Simulation summary

Q: What does r2SCAN give for a neutral Ge vacancy (site 2 of 7) in ordered Ge₀.₈₇₅Si₀.₁₂₅ (P2₁/m) (64-atom cell)?
A: The average nearest-neighbor outward relaxation at the defect site is -0.356 angstrom and the maximum host-atom displacement Δr_max is 0.520 angstrom.

Q: What does r2SCAN give for a neutral Mg antisite on the Sc site in Mg₇Sc (I4/mmm) (72-atom cell)?
A: The average nearest-neighbor outward relaxation at the defect site is 0.006 angstrom and the maximum host-atom displacement Δr_max is 0.049 angstrom.

Q: What does r2SCAN give for a neutral Zn-on-Ca antisite in CaZnSi (P63/mmc) (24-atom cell)?
A: The average nearest-neighbor outward relaxation at the defect site is -0.016 angstrom and the maximum host-atom displacement Δr_max is 0.210 angstrom.

Task: estimate the r2SCAN result for a neutral Ga vacancy (site 1 of 3) in InGa₃N₂As₂ (Pm) (32-atom cell) (remark: doubtful: the result may have an error that comes from the set-up or the analysis).
Answer: average nearest-neighbor outward relaxation at the defect site 0.126 angstrom

Task: estimate the r2SCAN result for a neutral Ge vacancy (site 3 of 3) in ordered Sn₀.₁Ge₀.₃Si₀.₆ (Imm2) (30-atom cell) (remark: doubtful: a label or description may not fit the structure that was computed).
Answer: average nearest-neighbor outward relaxation at the defect site -0.485 angstrom

Task: estimate the r2SCAN result for a neutral Rh vacancy (site 3 of 3) in WIrRh₂ (Amm2) (32-atom cell).
Answer: average nearest-neighbor outward relaxation at the defect site -0.040 angstrom and maximum host-atom displacement Δr_max 0.080 angstrom

Q: What does r2SCAN give for a neutral Co vacancy (site 2 of 5) in Co₇Ge (Pmm2) (32-atom cell)?
A: The average nearest-neighbor outward relaxation at the defect site is -0.021 angstrom and the maximum host-atom displacement Δr_max is 0.121 angstrom.

Task: estimate the r2SCAN result for a neutral Sc antisite on the Y site in YSc₂Rh₃ (P4/mmm) (24-atom cell).
Answer: average nearest-neighbor outward relaxation at the defect site -0.036 angstrom and maximum host-atom displacement Δr_max 0.056 angstrom

Task: estimate the PBEsol result for a neutral Sn antisite on the Ni site in L12 Ni₃Sn (Pm-3m) (32-atom cell).
Answer: average nearest-neighbor outward relaxation at the defect site 0.061 angstrom and maximum host-atom displacement Δr_max 0.175 angstrom

Q: What does r2SCAN give for a neutral Mn antisite on the Mg site in MgMn₂Te₄ (I4₁/amd) (28-atom cell)?
A: The average nearest-neighbor outward relaxation at the defect site is -0.065 angstrom and the maximum host-atom displacement Δr_max is 0.067 angstrom.

Q: What does r2SCAN give for a neutral Mo vacancy in MoSn₂ (I4/mcm) (24-atom cell)?
A: The average nearest-neighbor outward relaxation at the defect site is -0.004 angstrom and the maximum host-atom displacement Δr_max is 0.105 angstrom.

Task: estimate the r2SCAN result for a neutral In antisite on the Au site (4-fold site) in Ca₂Au₃InAl₄ (P-4m2) (30-atom cell).
Answer: average nearest-neighbor outward relaxation at the defect site 0.160 angstrom and maximum host-atom displacement Δr_max 0.169 angstrom